[a mean-field microkinetic model on optB88-vdW//rev-vdW-DF2 (worse than guessing on published processes)] thermal ALD of Ru on Ru(0001) from Ru(cymene)(chd), then O3, then H2, doses: 10 Pa for 2 s then 100 Pa for 10 s then 100 Pa for 10 s, with 5 s purges, chd: 1,3-cyclohexadiene, cymene: p-cymene (remark: this model missed its lab check; the model has no sink for the precursor's carbon, so any that stays limits growth; no growth of Ru, with solid RuO2 favoured; that may be false, as this functional puts deposition too far uphill): net Ru growth per cycle (100 °C) = 0.00 atoms/nm²
[a mean-field microkinetic model on optB88-vdW//rev-vdW-DF2 (worse than guessing on published processes)] RuH2(PF3)4/SiH4 thermal ALD process for RuSi on Ru/Si-terminated RuSi(110) (CsCl structure), doses: 10 Pa for 2 s then 100 Pa for 10 s, with 5 s purges (remark: this model missed its lab check; growth from the precursor alone may be false; no growth of RuSi, with solid SiP favoured; that may be false, as this functional puts deposition too far uphill): net Ru growth per cycle (100 °C) = 0.0092 atoms/nm², net Si growth per cycle (100 °C) = 0.014 atoms/nm²